Crystal & Case & Functional & Remark & ΔE_r (each adsorbed species calculated separately) [eV] \\
\hline
the reaction AlH(CH3)2* → Al(CH3)2* + H* on Al/Co-terminated CoAl(110) precovered with 6.6 CH3 per nm² & 0.91 nm² cell & RPBE//rev-vdW-DF2 & this method puts whole depositions too far uphill; the layer rearranges into a higher form than its reference, and a lower one may exist; an adsorbed state may be short-lived & -0.02 \\